Calculated properties

We ran HSE12s on Sn4SeS5 (space group Pm) (remark: doubtful: it includes the strain energy of another functional's geometry) and found that its alloy formation enthalpy from the R-3m parent compounds Sn2Se3 and Sn2S3 is -0.318 meV per atom.